First-principles data

Calculations on the Si–N complex (Si_Ga–N_O) in InGaZnO4 (space group P2/m) (q = 0 defect on the O lattice site having 2 Ga at d = 1.90 Å and 2 Zn at d = 1.99–2.34 Å, Ga/Zn row-ordered model) with r2SCAN yield a Bader charge on a single O atom at 4.6 Å from the defect centre of -1.27 e.
Calculations on the gas-phase reaction Si(OMe)3(Me-amd) → Si(OMe)2(Me-amd) + OMe (Me-amd: N,N'-dimethylacetamidinato) with a collision-limit estimate on ωB97M(2)//PBE0-D3(BJ) (remark: not checked against measurements) yield an upper bound on log10(k∞/s⁻¹) at 200 °C of -31.6, an upper bound on log10(k∞/s⁻¹) at 300 °C of -22.7 and an upper bound on log10(k∞/s⁻¹) at 400 °C of -16.4.
Calculations on Mo (space group Im-3m) (tensile loading in the [100] direction, uniaxial stress state) with r2SCAN (remark: not checked against measurements) yield an engineering tensile strain at peak stress of 12.5 %.
With BEEF-vdW on rescaled rev-vdW-DF2 geometries, we obtain for interstitial F in the Al(111) subsurface (2.0 F atoms/nm², lowest-energy site within 2.15 Å below the surface) (remark: the same calculation in rev-vdW-DF2 missed its lab check on pure metals) a solution energy E_sol of F relative to HF(g) − ½ H2(g) (E_sol < 0 exothermic) of 0.27 eV.